HfZrPt2AlBi (I-4), +1% uniaxial strain along [001]; PBEsol; electron effective mass 0.67 electron masses